Computed values

Pd2MgCaSi2 (No. 164) by HISS → computed band gap 0.00 eV